DFT results

We ran DFT (r2SCAN) on CsI2Li (P4/nmm) (under uniaxial strain of +1.5% in the [001] direction) and found that its atomic volume is 42.6 Å³ per atom.
We ran r²SCAN+SOC on Ag2S2SiTe2Zn (C2) and found that its electron effective mass is 0.16 mₑ.
When Ga4Ge3Se4Sn (Cm) is calculated with SevenNet-l3i5 (machine-learned potential) (remark: doubtful: it includes the strain energy of another functional's geometry), the formation energy from the elements is -0.37 eV per atom.
When Be2Cd3STe4 (Imm2) is calculated with DFT (PBEsol) (remark: doubtful), the static k value is 11.3.
When WRu3O8 (Immm) is calculated with PET-OMat-S (machine-learned potential), the bulk modulus K is 230 GPa.
We ran DFT (PBEsol) on SrHfO3 (R-3) (-1% biaxial strain in the (0001) plane) (remark: without LO-TO splitting) and found that its ω_max(Γ) is 666 cm⁻¹.
We ran DFT (PBEsol) on CSi3 (Imm2) (ε_biax = -4.5% in the (001) plane, all other strains zero) (remark: without LO-TO splitting) and found that its ω_max(Γ) is 795 cm⁻¹.
When Al2AsGaP2 (P3m1) (under uniaxial strain of +1% in the [11-20] direction) is calculated with GFN1-xTB (tight binding), the E_strained − E_unstrained is 0.612 meV per atom and the applied uniaxial stress (σ > 0 for tension) is 0.875 GPa.
We ran PBEsol+SOC on Ge4MoNi2Zr (P4mm) and found that its net spin moment is 0.02 μB per atom.
When 2H-barium nickelate (P6_3/mmc) ((10-10) biaxial strain, ε = -1.5%) is calculated with DFT (r2SCAN), the softest optical mode frequency at q = 0 (negative if unstable) is 51.25 cm⁻¹, the average ε_∞ is 5.575 and the long-wavelength refractive index n_∞ averaged over polarisation directions is 2.361.
When Cu3NbSe2Te2 (Cmm2) is calculated with PET-OMAD-S (machine-learned potential), the atomic volume is 23.6 Å³ per atom.
When magnesium hexafluorostannate (R-3) is calculated with hybrid DFT (HSE06), the atomic volume is 11.8 Å³ per atom.